Crystal, Symmetry, Method, Transverse elastic wave velocity in the polycrystal [km s⁻¹], θD from the mean sound velocity [K]
K6B2SbAsP2, P1, SevenNet-l3i5 (machine-learned potential), 1.544, 161.5